Computed values

Calculations on an O vacancy in amorphous In-Zn oxide (In:Zn = 1:2) (156-atom sample no. 1, Fermi level at the conduction band minimum, against ½O2) with HSE06 (remark: a learned potential made the glass; not checked against measurements) yield a lowest formation energy plus long-range migration barrier (charge +2) of 2.95 eV.